Q: What does ωB97M-V/SMD//B3LYP-D4 with no outer waters give for the monocation [Ti(H2PO4)(OH)(H2O)4]⁺ in water solution (octahedral, doublet, ligand bound by 1 phosphoryl O, protonated at phosphoryl O ×2; ligand, in any protonation state: phosphate)?
A: The HOMO eigenvalue is -8.441 eV, the E_LUMO (possibly a diffuse state) is 0.431 eV, the continuum solvation energy is -412.0 kJ/mol and the μ (center-of-mass origin) is 17.78 D.

Task: estimate the DD-PBE0 on HSE06 geometries result for a pair made of Ga-site Li and Ga-site Sn in β-gallium sesquioxide (charge +1, spin 1, on the Ga site with 4 O at a mean 1.84 Å and the Ga site with 6 O at a mean 2.00 Å, about Cs symmetry, nucleus: Ga with 4 O at 1.82 to 1.86 Å, 3.31 Å from the atom with the most spin, mean of 2 alike).
Answer: integrated spin magnetization in the atom's Voronoi volume -0.002 electrons

Task: estimate the r²SCAN-D4//ωB97X-D3(BJ) result for the gas-phase dissociative electron attachment e⁻ + TeH(NEt2) → TeH + NEt2⁻ (remark: not checked against measurements).
Answer: thermochemical threshold at 0 K 0.80 eV

Q: What does r²SCAN+rVV10//rev-vdW-DF2 give for the bond scission of adsorbed CH3C(CH2)NH2 that gives CH3C(CH)NH2* and H* on platinum (111) (remark: not checked against measurements)?
A: The ΔE_rxn (species adsorbed separately) is 0.05 eV.

Q: What does rev-vdW-DF2 give for Co(CO)3(NO) adsorbed on the Si-terminated CoSi2(111) surface pre-covered by 5.4 N nm⁻² (supercell area of 1.12 nm²) (remark: the surface itself rearranges; the layer rearranges into a higher form than its reference, and a lower one may exist; the layer has a lower arrangement that the search missed; may include a further rebuilding of the surface; the layer is metastable)?
A: The internal N-O bond length of the adsorbate is 1.49 Å.

Task: estimate the HSE06 hybrid DFT result for O on N's site with added H near the interface of Si3N4 on the polar faces of GaN (1.4 Å from the Si3N4/Ga-face GaN(0001) interface (interface 1), on the GaN side) (remark: one site in one model).
Answer: total spin magnetic moment (q = 0) 0.00 μ_B

Q: What does r2SCAN meta-GGA give for Si diffusion along the Σ3 (111)[1-10] symmetric tilt grain boundary in fcc Al (remark: this method missed its lab check)?
A: The energy difference between substitutional Si and the most stable state of Si there is 0.00 eV, the energy of the Si_Al–v_Al pair above the most favourable Si configuration there is 0.61 eV and the relative energy of the Si interstitial or interstitialcy, referenced to the most stable Si state there is 2.40 eV.

Q: What does r²SCAN with semicore states give for an In atom (bonded to 6 O at 2.07 to 2.34 Å) in amorphous In-Ga-Zn oxide (In:Ga:Zn = 2:1:3) (defect-free, quenched sample 7) (remark: such values missed their lab check, which had only other elements; a learned potential made the glass; the sign means little, as η is near 1)?
A: The C_Q(¹¹⁵In) is 222 MHz.

Task: estimate the rev-vdW-DF2 result for the band of the Mo-O stretch of O bonded to Mo (one mode per cell) at the reacting site after the step MoO2Cl2 → MoO2Cl* + Cl* on bare rutile SnO2(110) (1.3 nm² cell) (remark: not checked against measurements; the product may have lower forms).
Answer: infrared band strength per cell for out-of-plane polarisation 70 km/mol

Task: estimate the PBEsol ΔSCF on HSE06 geometries result for a Si atom (bonded to 4 Si at 2.34 to 2.56 Å; 2.1 Å from the defect's centre; 6.3 Å into the Si from the interface) at a Si vacancy (charge -2; 7.7 Å into the Si from the interface) in a stack of SiO2/Si(001) under 1.5% biaxial compressive strain (remark: atoms' shifts narrowly missed their lab check; one small model of the interface; the frozen core made Si's shifts 12% too large in test molecules).
Answer: Si 2p binding energy shift with respect to the average in the interior of defect-free silicon -0.82 eV, Si 2p initial-state shift with respect to the average binding energy in the interior of the silicon without the defect -0.70 eV and Si 2p BE shift due to core-hole screening, relative to the mean line inside the Si in the absence of the defect -0.12 eV

Task: estimate the DFT (PBEsol) result for substitutional Co on the Al site of the Σ9(221)[1-10] symmetric tilt grain boundary in CsCl-type RuAl (areal solute density 1.25 atoms/nm²) (remark: not checked against measurements).
Answer: ΔE_seg, most stable site, referenced to the like site in bulk RuAl (negative for binding) -0.54 eV

Q: What does r2SCAN meta-GGA give for an In atom (neighbours O at 2.08, 2.09, 2.22 and 2.27 Å; nearest metal Zn at 2.97 Å; 1.92 Å from the defect) with the most spin in its sphere at an O vacancy with one H 3.9 Å away (charge 0; as H on metal; the missing O was bonded to 1 In and 3 Zn; the metals nearest to the vacant site are In at 1.9 Å, Zn at 1.9 Å, In at 2.4 Å, In at 2.6 Å and Zn at 3.2 Å) in amorphous In-Zn mixed oxide with a molar In-to-Zn ratio of 1:2 (remark: not checked against measurements; a learned potential made the glass; it may ionize in a larger cell; this method's Ga and In couplings were 30 to 70% too small in two measured radicals; the isotropic part lacks core polarization; this form is never the stable one in HSE06)?
A: The isotropic part of the ¹¹⁵In hyperfine tensor is 1791 MHz, the A_min(¹¹⁵In) (hyperfine principal value of smallest magnitude) is 1741 MHz, the principal hyperfine parameter A_ii of ¹¹⁵In (second largest in magnitude) is 1747 MHz and the principal ¹¹⁵In hyperfine coupling constant of greatest magnitude is 1884 MHz.

Task: estimate the CCSD(T)//ωB97X-D3(BJ) result for the gas-phase dissociative electron attachment e⁻ + Hdmamp → CH2NMe2⁻ + (CH3)2COH (parent molecule: 1-dimethylamino-2-methyl-2-propanol) (remark: not checked against measurements).
Answer: thermochemical threshold at 0 K 3.55 eV

Q: What does HSE06 hybrid DFT give for Al-site Li in GaAl7N8 [No. 8] (ordered-alloy cell, site 2a, N coordination number 4, mean interatomic distance to these N atoms 1.90 Å) (remark: a lower state may be missing; a further charge may be stable)?
A: The lowest stable net charge is -2 e.

Q: What does PBEsol on HSE06 geometries give for a pair made of Hf-site Lu and Hf-site Nb in monoclinic hafnium(IV) oxide (charge -1, spin 1/2, about C1 symmetry, nucleus: O with 1 Hf at 2.01 Å, 1 Nb at 2.02 Å and 1 Lu at 2.25 Å, 2.02 Å from the atom with the most spin)?
A: The ¹⁷O isotropic hyperfine coupling constant is 4.45 MHz, the ¹⁷O dipolar hyperfine coupling T (A∥ = a_iso + 2T) is -4.38 MHz, the oxygen-17 quadrupole coupling constant (QCC) is -1.49 MHz and the integrated spin magnetization in the atom's Voronoi volume is 0.042 electrons.

Task: estimate the LC-ωPBE-D3(BJ)/SMD//B3LYP-D4 result for the Ge–O bond-breaking reaction in acid hydrolysis of SiGe oxide with H3O⁺(aq), modeled by the Ge(OH)3-OSiH3 cluster (no further explicit waters, etchant at 1 mol/L, associative path) (remark: this method missed its lab check; with so few waters the separated reactants lie too high, so the etchant seems too reactive).
Answer: Gibbs free energy of the reactant complex relative to the separated reactants at 25 °C -5.0 kJ/mol, G_rel of the Ge–O bond-forming, H-transfer transition state TS1 (25 °C, zero at separated reactants) 55.6 kJ/mol, free energy of the adduct intermediate relative to the isolated reactants at 25 °C 15.0 kJ/mol and product-complex free energy at 25 °C, referenced to the free reactants 16.6 kJ/mol

Task: estimate the LAK on r²SCAN geometries result for a metal with a share of the trapped electrons at an O vacancy holding one H (charge -1; with two electrons trapped on metals) in amorphous phase of In-Ga-Zn-O with 1:1:4 cation stoichiometry (remark: such values missed their lab check; a learned potential made the glass; most sites may ionize in a larger cell; some sites include a lasting rearrangement of the glass; most sites are probably less stable than at charge +1).
Answer: arithmetic mean of the unsigned ⁶⁷Zn quadrupole couplings C_Q (eQV_zz/h) at 14 such zinc sites 25.7 MHz, lower end of the range of ⁶⁷Zn C_Q magnitudes across 14 sites occupied by zinc 12.3 MHz, greatest magnitude of C_Q = e²qQ/h for ⁶⁷Zn among 14 sites where the species is Zn 44.6 MHz, site-to-site variation in the absolute ⁶⁷Zn quadrupole coupling constant C_Q (1σ, 14 zinc sites) 11.4 MHz and average of abs(C_Q) for zinc-67 over the 9 sites where it is bound to 3 O 21.1 MHz

Task: estimate the harmonic transition-state theory on rev-vdW-DF2 result for the elementary step RuOF4* + Al* ⟶ RuOF3* + AlF* on Al-precovered Ru(0001) at 13.8 Al per nm² (supercell area of 1.02 nm²) (remark: this method missed its lab check on clean surfaces' barriers; an adsorbed state may be short-lived; it may split as it lands; the surface itself rearranges; the barrier may be too high, as the path starts above the reactants' lowest state; the barrier may be too low, as DFT didn't follow the whole path; may be too fast, as any rise to the separated fragments isn't counted).
Answer: log10 of the forward rate coefficient in s⁻¹ per surface site at 200 °C, for unit coverages of the reactants -1.2, log10 of the forward rate coefficient in s⁻¹ per surface site at 300 °C, for unit coverages of the reactants 1.3 and log10 of the forward rate coefficient in s⁻¹ per surface site at 400 °C, for unit coverages of the reactants 3.2

Task: estimate the PBEsol + harmonic transition-state theory on rescaled r²SCAN geometries and vibrations result for C interstitial migration in divanadium nitride (V2N) [No. 162] (via kick-out of N by C, along the slowest diffusion direction, in the (001) plane) (remark: not checked against measurements; the lowest interstitial has a host atom off its site, which may take a high barrier to reach; in the undisturbed crystal it would dissolve less, bind to vacancies more strongly and perhaps move faster; one saddle of the network is mostly a move of host atoms, with an assumed prefactor).
Answer: log₁₀[D(100 °C)/(m² s⁻¹)] -44.3, log₁₀[D(400 °C)/(m² s⁻¹)] -27.5, log₁₀[D(800 °C)/(m² s⁻¹)] -19.8, diffusion E_a (local Arrhenius slope, 400 °C) 2.78 eV and base-10 logarithm of the Arrhenius prefactor for diffusion in m²/s at 400 °C -6.7

Task: estimate the r²SCAN+rVV10//rev-vdW-DF2 result for cyclo[CH(SiCl)CHCHCHCH]* → cyclo[CH(Si)CHCHCHCH]* + Cl* on Si/Ti-terminated Ti5Si3(0001) (remark: the same calculation in rev-vdW-DF2 missed its lab check; run without spin, with rev-vdW-DF2's change with spin added; the program warned about an electronic state).
Answer: transition-state energy relative to the adsorbed reactant 0.05 eV

Q: What does RPBE on r²SCAN geometries give for one impact of a neutral 25 eV Kr atom on Si(100)-(2×1):Br with one Br per dimer Si atom (normal incidence, impact parameter 0.93 Å to Br (2.1 Å above the top) and 0.70 Å to Si (at the top), slab at 0 K, at the instant of peak force on the projectile) (remark: not checked against measurements; one trajectory, not a mean)?
A: The E_pot relative to the resting slab plus the isolated projectile is 10.93 eV.

Task: estimate the DD-r²SCAN + one-dimensional multiphonon theory with HSE06 coupling result for Li on Ga's site next to Mg on Ga's site in wurtzite GaN [P63mc] (net spin 1 μB at charge 0 and 2 μB at charge -1, in a metastable form at charge -1) (remark: from an extrapolated curve; other routes probably dominate; such values missed their lab check badly, and real capture can be far faster).
Answer: hole trapping cross-section at room temperature, direct multiphonon mechanism, trap charge -1 before capture 3.1e-24 cm²

Q: What does LAK on r²SCAN geometries give for an In atom (bonded to 6 O at 2.17 to 2.42 Å) in amorphous In-Zn mixed oxide with a molar In-to-Zn ratio of 2:1 (pristine structure from quench run 6) (remark: such values missed their lab check, which had only other elements; a learned potential made the glass)?
A: The C_Q(¹¹⁵In) is 218 MHz.

Q: What does HSE06 hybrid DFT give for In-for-P substitution near the interface of Al2O3 with In-terminated InP(001) (4.7 Å into the InP from interface 2, the lower cation-terminated (001) face of InP against Al2O3, at a site bonded to 4 In) (remark: one site in one model; this method missed its lab check)?
A: The isotropic part of the 115In hyperfine tensor at the atom with the largest spin, charge state +3 is -339.6 MHz.

Q: What does HSE06 ΔSCF on r²SCAN+rVV10 geometries give for a surface Si atom (bonded to H, Si and Ge, and to O of the adsorbate; level with the adsorbate-free surface's top heavy atom) beside reacted tBuOH (split into C4H9O (on Si) and H (on Ge)) on Si0.5Ge0.5(100)-(2×1) with the dangling bond of every dimer atom saturated by one H (θ = 0.82 nm⁻²) (remark: one random arrangement of the alloy; other products may be lower)?
A: The Si 2p3/2 binding energy (referenced to the vacuum level of the adsorbate-free surface, calibrated to one measured line) is 104.91 eV and the Si 2p3/2 binding energy shift relative to the substrate peak is 0.90 eV.

Q: What does HSE06 on r²SCAN geometries give for an O atom (bonded to 2 In and 1 Zn; 3.63 Å from the defect) at an O vacancy holding one H (charge +1; as H on metal; the missing O was bonded to 1 In and 3 Zn; nearest metals Zn at 2.0 Å, Zn at 2.2 Å, In at 2.6 Å, Zn at 2.7 Å and Zn at 3.2 Å) in amorphous In-Zn mixed oxide with a molar In-to-Zn ratio of 1:5 (remark: such values missed their lab check; a learned potential made the glass)?
A: The ¹⁷O C_Q is 6.01 MHz.

Task: estimate the r²SCAN+rVV10 result for FE Hf0.5Zr0.5O2(001) (Pca2_1) between Si-terminated CoSi2(001) plates with no voltage across them (8 cation planes thick, ordered alloy, fluorite-type CoSi2 strained to fit the film, abrupt single-domain model, polarization counted from cubic fluorite, with 1 O added for each outermost cation at its top interface, polarized away from the top interface, at the interface that the polarization points away from) (remark: not checked against measurements; the electrode is strained by up to 5.1%).
Answer: d(outermost film cations–first electrode plane) 2.99 Å, buckling of the interfacial electrode plane 0.03 Å, net Bader charge on the half of the electrode adjacent to the interface 15.28 e/nm², mean Bader charge q_Bader of the film's outermost O -1.53 e and maximum height of the film's O atoms above its outermost cation plane 1.84 Å

Task: estimate the r2SCAN meta-GGA result for Ti substituted at the W position in non-crystalline W50Si20N30 (averaged over the different sites) (remark: not checked against measurements; a learned potential made the glass; some hops don't start from their lowest state; some hops end in hardly any well; sites were chosen for an easy hop of the host's atom).
Answer: E_m (hop into adjacent W vacancy) 1.06 eV

Task: estimate the r²SCAN-D4/SMD//B3LYP-D4 result for the SiH2(GeH3)-GeH3 + HO2⁻ reaction in aqueous solution (Si–Ge bond oxidation, SiGe cluster model) (pathway other than the lowest located, oxidation via two or more elementary steps, 2 additional waters treated explicitly, 1 molar etchant) (remark: this method missed its lab check; rough, as a constrained structure stands in for a saddle; ωB97M-V's barriers for Ge and SiGe are far above those from measured etch rates).
Answer: Gibbs energy of activation at 25 °C taken as the largest increase from the reactants or any preceding minimum 45.2 kJ/mol

Task: estimate the r2SCAN meta-GGA result for GaP (F-43m) with Sn on 3.12% of the Ga sites (7.7×10²⁰ cm⁻³) (periodic array of neutral dopants, at the undoped r2SCAN lattice, no spin-orbit coupling) (remark: the same calculation in HSE06 missed its lab check; the sampled k-points may miss some valleys).
Answer: optical effective mass for the same electron doping modelled by a uniform neutralising background instead of dopants 0.419 mₑ and unscreened plasma frequency of the undoped host with the same number of electrons in a jellium background 1.59 eV

Q: What does r²SCAN with semicore states give for an O atom (bonded to 1 In, 2 Ga and 1 Zn at 1.88 to 2.19 Å) in amorphous phase of In-Ga-Zn-O with 5:1:3 cation stoichiometry (pristine structure from quench run 6) (remark: such values missed their lab check; a learned potential made the glass)?
A: The ¹⁷O C_Q is 2.78 MHz.

Q: What does DD-PBE0 on HSE06 geometries give for Si-site P in zircon (ZrSiO4) (charge 0, spin 1/2, about Cs symmetry, nucleus: P with 4 O at 1.52 to 1.55 Å, part of the defect, 3.69 Å from the atom with the most spin) (remark: this charge is never the stable one)?
A: The integrated spin magnetization in the atom's Voronoi volume is 0.008 electrons.